Computed values

Compound	Symmetry	System	Functional	Remark	Result
reactant complex (RC) for the ligand-exchange reaction IrH(CO)₄ + Zn(C₂H₅)₂ → Ir(C₂H₅)(CO)₄ + ZnH(C₂H₅) in the gas phase	-	singlet state	PBE0-D3(BJ)//ωB97X-D3(BJ)	not checked against measurements	H_rel (298 K, separated reactants as zero) -15.0 kJ mol⁻¹
sapphire (Al₂O₃)	-	Hf_Al–Hᵢ complex, charge +1, spin 1/2, about C1 symmetry, nucleus: Al with 6 O at 1.89 to 1.93 Å and 1 H at 1.93 Å, 1.93 Å from the atom with the most spin	r2SCAN on HSE06 geometries	this charge is never the stable one; the isotropic part lacks core polarization	isotropic component of the aluminum-27 hyperfine interaction -16.5 MHz; b(²⁷Al) = (A∥ − A_iso)/2 0.65 MHz
Q³ α-cristobalite SiO₂(101) surface (4.9 SiOH nm⁻²)	-	band of the wag of CH2 bonded to two C (mixed with the twist of CH2 bonded to C and N; rock of CH2 bonded to C and N; the lower in wavenumber of 2 such; one mode per cell) at the reacting site after the step O-H* + SiMe3(NC4H8) → O-SiMe2(NC4H8)* + CH4, cell area 1.6 nm²	rev-vdW-DF2	not checked against measurements; the product may have lower forms	IR band intensity per simulation cell (electric field along the surface normal) 5.0 km/mol
monoclinic HfO2	P21/c	vacancy of O next to a vacancy of O, on the O site with 4 Hf neighbours at a mean 2.20 Å and the O site with 3 Hf neighbours at a mean 2.08 Å, net spin 0 μB at charge +2 and 1 μB at charge +1, in a metastable form at charge +2	HSE06	the pair isn't bound at some charges; the host also self-traps holes; such barriers missed their lab check, and real ones can be far lower	hole capture barrier from Marcus theory (initial charge state +1) 2.39 eV